At the LDA on r2SCAN+rVV10 geometries level, a shorted capacitor of polar (Pca21) ZrO2 (001) between Ti-ended TiN(111) electrodes (8 cation planes thick, rock-salt TiN strained to fit the film, abrupt single-domain model, polarization counted from cubic fluorite, with 1/2 F added for each outermost cation at its top interface) (remark: not checked against measurements) shows a ΔE (P$_{up}$ state minus P$_{down}$ state) of -0.02 J m⁻².
At the LDA on r2SCAN+rVV10 geometries level, FE PbZr$_{0.5}$Ti$_{0.5}$O$_3$ (tetragonal, P4mm, (001) orientation) between the Rh-terminated faces of two RhAl(001) electrodes shorted together (16 cation planes thick, ending in (Zr,Ti)O2 below and PbO above, ordered alloy, CsCl-type RhAl strained to fit the film, abrupt single-domain model) (remark: not checked against measurements; the electrode is strained by up to 5.2%) shows a ΔE (P$_{up}$ state minus P$_{down}$ state) of 0.10 J m⁻².
At the PBEsol on r2SCAN+rVV10 geometries level, a short-circuited V(001)/PbZr$_{0.5}$Ti$_{0.5}$O$_3$(001)/V(001) capacitor with a tetragonal P4mm film (16 cation planes thick, ending in (Zr,Ti)O2 below and PbO above, ordered alloy, bcc V strained to fit the film, single domain) (remark: not checked against measurements; the electrode is strained by up to 5.3%; an interface reacted; an energy is sensitive to spin) shows a ΔE (P$_{up}$ state minus P$_{down}$ state) of 1.02 J m⁻².
According to PBEsol with a finer k-mesh on r2SCAN+rVV10 geometries, a shorted capacitor of polar (Pca21) Hf0.5Zr0.5O2 (001) between Ti-ended TiN(111) electrodes (8 cation planes thick, ordered alloy, rock-salt TiN strained to fit the film, abrupt single-domain model, polarization counted from cubic fluorite, with Pt in place of the metal of the electrode's first plane at its top interface) (remark: not checked against measurements; an electrode reconstructed) has a ΔE (P$_{up}$ state minus P$_{down}$ state) of -2.00 J m⁻².